DFT results

Within r2SCAN meta-GGA, Hf$_{6}$FePb$_{2}$ [P$\bar{6}$2m] (remark: the magnetic order is undecided) is found to have a largest atomic moment of 1.49 μB, a magnetisation of 0.00 T, a size of the spin polarisation at Fermi level of 0.00 % and a lead of parallel spins over the best other order of -4 meV per magnetic atom.